DFT results

## BaMg4Ge3 (P4/mmm)
optB88-vdW results
N(E) within ~0.4 eV of EF: 0.173 states/eV per atom

## YOs3B2 (P6/mmm), neutral Y monovacancy (V_Y), supercell size: 36 atoms
BEEF-vdW results
N(E) within ~0.4 eV of EF: 0.689 states/eV per atom

## Pd3Ni5Ge4 (Pm), neutral C interstitial, 24-atom cell
r²SCAN results
N(E) within ~0.4 eV of EF: 0.450 states/eV per atom

## Sr2MoAlO6 (Fm-3m), neutral Sr monovacancy (V_Sr), supercell size: 40 atoms
PBEsol results
N(E) within ~0.4 eV of EF: 0.321 states/eV per atom
spin polarization P close to the Fermi level: 25.32 %
total spin magnetic moment of the cell: 1.439 μB
largest on-site spin moment: 0.208 μB

## Zr2TiSn (P4/mmm), neutral Ti antisite on the Sn site (Ti_Sn), supercell size: 32 atoms
PBEsol results
N(E) within ~0.4 eV of EF: 1.169 states/eV per atom

## Ti3SnH (Pm-3m), neutral H monovacancy (V_H), supercell size: 35 atoms
optB88-vdW results
N(E) within ~0.4 eV of EF: 1.096 states/eV per atom

## Sr2InAuN2 (P4mm)
HSE06 results
N(E) within ~0.4 eV of EF: 0.450 states/eV per atom

## Nb3Au2 (I4/mmm), Pt substituting for Nb (Pt_Nb) (next to 2 Au and 12 Nb), 1 out of 15
HSE06 results
N(E) within ~0.4 eV of EF: 0.544 states/eV per atom

## delafossite PdCoO2 (R-3m), W substituting for Co, 14.3% W
HSE06 results
N(E) within ~0.4 eV of EF: 0.280 states/eV per atom

## TaMo5 (C2/m)
SOGGA results
N(E) within ~0.4 eV of EF: 0.539 states/eV per atom

## TiMn4Ga (F-43m)
PBEsol results
N(E) within ~0.4 eV of EF: 1.265 states/eV per atom

## TiNiAl2 (P3m1)
PBEsol results
N(E) within ~0.4 eV of EF: 0.675 states/eV per atom

## Sr2Au3Sn4Ge (P-4m2), neutral Au self-interstitial (Au_i), supercell size: 30 atoms
PBEsol results
N(E) within ~0.4 eV of EF: 0.340 states/eV per atom

## LaPdGa (P-6m2), neutral H interstitial, 36-atom cell
HLE17 results
N(E) within ~0.4 eV of EF: 1.168 states/eV per atom

## FeIr3 (Pm-3m), Rh substituting for Ir, 1 in 24
PBEsol results
remark: doubtful
N(E) within ~0.4 eV of EF: 1.099 states/eV per atom
spin polarization P close to the Fermi level: 0.06 %
total spin magnetic moment of the cell: 0.146 μB
largest on-site spin moment: 2.347 μB

## Y2Pt6Si (R-3m)
SOGGA11 results
N(E) within ~0.4 eV of EF: 0.349 states/eV per atom